DFT results

Compound, Symmetry, System, Functional, Remark, Result
rhombohedral graphite (C), -, "P(C), substitution level 1/50", rVV10, doubtful, net μ_spin per cell 0.481 μB; maximum atom-resolved spin moment 0.037 μB
TlHSnF6, P1, "neutral V(F) (site 6 of 6), supercell size: 36 atoms", DFT-LDA, -, net μ_spin per cell 1 μB; maximum atom-resolved spin moment 0.370 μB
Ca2AlGeP, P21/m, "neutral Al vacancy, 30-atom cell", r2SCAN+D3(BJ)-ATM, "doubtful: the moment doesn't fit the electron count, so bands are partly filled on this k-mesh", net μ_spin per cell 0.557 μB; maximum atom-resolved spin moment 0.181 μB
Na2Li2RuO4, C2/m, "Mg(Li), substitution level 1/6", r²SCAN, not the ground state, net μ_spin per cell 5 μB; maximum atom-resolved spin moment 1.086 μB
MgGa4O7, C2/c, "Na(Mg), substitution level 1/4", GGA-PBEsol, -, net μ_spin per cell 1 μB; maximum atom-resolved spin moment 0.211 μB
orthorhombic perovskite CaZrO3, -, "Ti(Ca), substitution level 1/8", r²SCAN, -, net μ_spin per cell 2 μB; maximum atom-resolved spin moment 1.379 μB
Cs2KMoF6, Fm-3m, "Ra(Cs), substitution level 1/6", r2SCAN+D3(BJ)-ATM, -, net μ_spin per cell 8 μB; maximum atom-resolved spin moment 1.955 μB
sodalite-type Ca4Al6O13, -, "Nb(Ca), substitution level 1/8", TASK, -, net μ_spin per cell 3 μB; maximum atom-resolved spin moment 1.959 μB
BSeS, P-1, "As(Se), substitution level 1/12", rVV10, -, net μ_spin per cell 1 μB; maximum atom-resolved spin moment 0.178 μB
Cu6MnWSe8, P-4m2, "neutral Se-on-Cu antisite (site 2 of 3), 32-atom cell", vdW-DF2, -, net μ_spin per cell 6.999 μB; maximum atom-resolved spin moment 3.307 μB
CuSiO3, Pmma, "Ag(Cu), substitution level 1/8", rVV10, not the ground state, net μ_spin per cell 6 μB; maximum atom-resolved spin moment 0.665 μB
Sr2AgAuO4, C2/m, "neutral F(i), supercell size: 24 atoms", AM05, doubtful, net μ_spin per cell 0.284 μB; maximum atom-resolved spin moment 0.036 μB
Cs2PbCl2At2, I4/mmm, "neutral V(Pb), supercell size: 35 atoms", GGA-PBEsol, doubtful, net μ_spin per cell 0.414 μB; maximum atom-resolved spin moment 0.076 μB
LuVO4, C2/c, "Se(V), substitution level 1/4", r²SCAN, -, net μ_spin per cell 1 μB; maximum atom-resolved spin moment 0.259 μB
Ta2VO6, C2/m, "S(O) (next to 1 Ta), substitution level 1/24", GGA-PBEsol, -, net μ_spin per cell 12 μB; maximum atom-resolved spin moment 2.211 μB
Rb2Ag2HfS4, C222, "Sb(Hf), substitution level 1/4", r2SCAN+D3(BJ)-ATM, -, net μ_spin per cell 1 μB; maximum atom-resolved spin moment 0.161 μB
Rb5RhSeO2, P4/mmm, "neutral V(Se), supercell size: 36 atoms", r²SCAN, -, net μ_spin per cell 8.001 μB; maximum atom-resolved spin moment 1.394 μB
ordered Sc0.4In0.2Al0.4N, I4mm, "Zr(Sc) (site 2 of 2), substitution level 1/10", TPSS, doubtful, net μ_spin per cell 0.333 μB; maximum atom-resolved spin moment 0.051 μB
TaS2, R-3m, "Mn(Ta), substitution level 1/8", optB88-vdW, doubtful, net μ_spin per cell 3.716 μB
HfSn2S6, -, "Bi(Sn) in a sheet, substitution level 1/8", GGA-PBEsol, doubtful, net μ_spin per cell 0.500 μB; maximum atom-resolved spin moment 0.043 μB
CaV2O6, C2/m, "Ta(Ca), 25% Ta doping", GGA-PBEsol, -, net μ_spin per cell 3 μB; maximum atom-resolved spin moment 0.374 μB
CsPb2F5, I4/mmm, "neutral V(F) (2-fold site), supercell size: 32 atoms", r2SCAN+rVV10, -, net μ_spin per cell 1 μB
kesterite Cu2ZnGeS4, I-4, "Co(Ge), substitution level 1/5", r2SCAN+rVV10, -, net μ_spin per cell 1.013 μB; maximum atom-resolved spin moment 1.955 μB
Ba2FeNbO6, Fm-3m, "Cl(O), substitution level 1/24", r2SCAN+rVV10, not the ground state, net μ_spin per cell 19 μB; maximum atom-resolved spin moment 3.971 μB
Sc2MnS4, Fd-3m, "neutral Sc(Mn), supercell size: 28 atoms", GGA-PBEsol, "not the ground state; doubtful: the moment doesn't fit the electron count, so bands are partly filled on this k-mesh", net μ_spin per cell 14.54 μB; maximum atom-resolved spin moment 4.030 μB
NiRhF6, R-3, "neutral V(Rh), supercell size: 32 atoms", r2SCAN+rVV10, -, net μ_spin per cell 9 μB; maximum atom-resolved spin moment 1.818 μB
Al4AsSb3, I-42m, "neutral As vacancy, 32-atom cell", r²SCAN, doubtful, net μ_spin per cell 0.333 μB; maximum atom-resolved spin moment 0.053 μB
Cs3GaF6, R-3, "S(F), substitution level 1/24", GGA-PBEsol, -, net μ_spin per cell 1 μB; maximum atom-resolved spin moment 0.594 μB
K2AlH5, P4/mmm, "neutral V(H) (1-fold site), supercell size: 32 atoms", r²SCAN, -, net μ_spin per cell 1 μB; maximum atom-resolved spin moment 0.036 μB
ordered In0.5Ga0.5P0.5Sb0.5, P-4m2, "Si(Sb) (next to 4 Ga), substitution level 1/8", SOGGA, doubtful, net μ_spin per cell 0.183 μB; maximum atom-resolved spin moment 0.017 μB
brownmillerite-type Ca2Al2O5, -, "Na(Ca), substitution level 1/8", r2SCAN+D3(BJ)-ATM, -, net μ_spin per cell 1 μB; maximum atom-resolved spin moment 0.141 μB
stannite Cu2CdSnS4, I-42m, "Mo(Sn), substitution level 1/5", PBEsol+SOC, "doubtful: the moment doesn't fit the electron count, so bands are partly filled on this k-mesh", net μ_spin per cell 1.759 μB; maximum atom-resolved spin moment 1.226 μB; largest single-atom μ_orb (magnitude) 0.050 μB